{"compound": "TaNb3V2C6", "space_group": "C2/m", "system": "neutral V-on-Nb antisite (site 1 of 2), 36-atom cell", "method": "PBEsol", "density of states within about 0.4 eV of the Fermi level [states/eV per atom]": 0.434}